Calculated properties

- MoN (P6₃/mmc, no. 194), (10-10)-oriented surface, t_film = 5.0 Å: r2SCAN (remark: doubtful: it includes the strain energy of another functional's geometry) γ_surf 2.06 J m⁻²
- TiSi (Cmmm, no. 65), (010)-oriented surface, t_film = 8.2 Å: PBE (remark: doubtful: it includes the strain energy of another functional's geometry) γ_surf 1.14 J m⁻²
- Al2PAs (P3m1), (11-20) surface, 7.9 Å film: LDA (remark: doubtful: it includes the strain energy of another functional's geometry) γ_surf 0.89 J m⁻²
- CoCuAl₂ (P4/mmm, no. 123), (110)-oriented surface, t_film = 8.0 Å: SevenNet-0 (machine-learned potential) γ_surf 1.34 J m⁻²
- CoAl (R-3m, no. 166), (10-10)-oriented surface, t_film = 4.6 Å: revPBE (remark: doubtful: it includes the strain energy of another functional's geometry) γ_surf 1.60 J m⁻²
- KAuS (Cmcm, no. 63), (100)-oriented surface, t_film = 12.5 Å: r²SCAN+D4 γ_surf 0.29 J m⁻²
- CaN₂ (I4/mmm, no. 139), (100)-oriented surface, t_film = 7.1 Å: LDA (remark: doubtful: it includes the strain energy of another functional's geometry) γ_surf 0.80 J m⁻²
- NiAg (R-3m), (10-10) surface, 4.7 Å film: PBEsol γ_surf 1.47 J m⁻²